compound, space group, case, method, remark, ω_max(Γ) [cm⁻¹]
CoAlO3, R-3, on the lattice of TiAlO3, PET-OMat-S (machine-learned potential), without LO-TO splitting, 556